## zinc-blende GaSb in F-43m, F on Sb's site, neutral, F relaxed off the site, like an interstitial beside a vacancy
r²SCAN results
minimum principal value of the onsite force-constant tensor Φii of the fluorine atom: 1.4 eV/Å²
F self-force constant in the principal direction of intermediate stiffness: 2.2 eV/Å²
maximum principal value of the onsite force-constant tensor Φii of the fluorine atom: 4.8 eV/Å²

## zinc-blende GaAs in F-43m, F on As's site, neutral, F relaxed off the site, like an interstitial beside a vacancy
HSE06 results
minimum principal value of the onsite force-constant tensor Φii of the fluorine atom: 1.6 eV/Å²
F self-force constant in the principal direction of intermediate stiffness: 2.8 eV/Å²
maximum principal value of the onsite force-constant tensor Φii of the fluorine atom: 6.3 eV/Å²

## zinc blende aluminum arsenide in F-43m, F at the As position, neutral charge state, relaxed off-site F, interstitial-vacancy-like configuration
HSE06 results
minimum principal value of the onsite force-constant tensor Φii of the fluorine atom: 2.4 eV/Å²
F self-force constant in the principal direction of intermediate stiffness: 3.1 eV/Å²
maximum principal value of the onsite force-constant tensor Φii of the fluorine atom: 9.0 eV/Å²

## cubic boron arsenide, F in an interstitial position, charge state -1
r²SCAN results
onsite force constant Φii of the fluorine atom along any direction: 8.9 eV/Å²

## zinc blende indium(III) phosphide, F at the P position, net charge +2, off-centre F in the optimised geometry
HSE06 results
remark: rough, as a distortion around the defect is nearly unstable
minimum principal value of the onsite force-constant tensor Φii of the fluorine atom: 1.3 eV/Å²
F self-force constant in the principal direction of intermediate stiffness: 2.5 eV/Å²
maximum principal value of the onsite force-constant tensor Φii of the fluorine atom: 5.3 eV/Å²

## diamond (carbon), F in an interstitial position, uncharged, spin magnetic moment 1 μB
r²SCAN results
remark: rough, as an atom is too loosely held to be harmonic
minimum principal value of the onsite force-constant tensor Φii of the fluorine atom: 5.1 eV/Å²
F self-force constant in the principal direction of intermediate stiffness: 10.2 eV/Å²
maximum principal value of the onsite force-constant tensor Φii of the fluorine atom: 86.5 eV/Å²

## alpha-gallia, F at the O position, charge state +1
PBEsol results
minimum principal value of the onsite force-constant tensor Φii of the fluorine atom: 4.2 eV/Å²
F self-force constant in the principal direction of intermediate stiffness: 6.8 eV/Å²
maximum principal value of the onsite force-constant tensor Φii of the fluorine atom: 9.8 eV/Å²